{"formula": "alpha-arsenic telluride", "sg": "C2/m", "case": "freestanding sheet, thickness of 2 layers", "xc": "r2SCAN", "calculated energy gap [eV]": 0.62, "expt.": "bulk As2Te3 (monoclinic, C2/m): band gap = 1.0 eV (0 K)"}
{"formula": "Ta3Nb3C2N", "sg": "P3", "xc": "PET-MAD-S 1.6 (machine-learned potential)", "Voigt–Reuss–Hill shear modulus [GPa]": 99.65, "isotropic Young's modulus in the Voigt–Reuss–Hill (VRH) scheme [GPa]": 261.9, "highest Γ-point phonon frequency of the simulation cell [cm-1]": 632.0, "energy of mixing ΔE_mix (reference states: TaNbN and TaNbC, both in space group P31m) [meV atom⁻¹]": -3.543, "VRH Poisson's ratio": 0.314, "longitudinal wave velocity of the polycrystalline aggregate [km s⁻¹]": 5.647}
{"formula": "Zn2NCl", "sg": "Pna21", "case": "(010) facet, 10.9 Å thin film", "xc": "PBEsol", "surface formation energy [J m⁻²]": 0.77}
{"formula": "MoSeTe", "sg": "Cm", "xc": "PBE+D3(BJ)", "volume per atom [Å³/atom]": 21.9}